When a surface N atom (bonded to H, N and Si; donating an H bond to N; 1.6 Å below the adsorbate-free surface's top heavy atom) beside reacted F2 (split into 2 × F (on Si)) on amorphous Si₃N₄ with areal densities of 4.3 × 10¹⁴ NH₂/cm² and 4.3 × 10¹⁴ NH/cm² (adsorbate coverage of 0.86 per nm²) is calculated with r2SCAN+rVV10 (remark: one small patch, and a learned potential made the glass; the surface is metastable, as it has a lower form; other products may be lower), the bond length d(N-H) is 1.02 Å, the bond distance R(N–N) is 1.43 Å, the bond length d(N-Si) is 1.68 Å and the H···N distance as donor D in D–H···N is 1.98 Å.